Calculated properties

crystal  space group  functional  formation energy from the elements [eV atom⁻¹]
BrSbSr2  R-3m, no. 166  mBEEF  -1.66
AuLa2LiO2Se2  P-4m2, no. 115  vdW-DF-C09  -2.32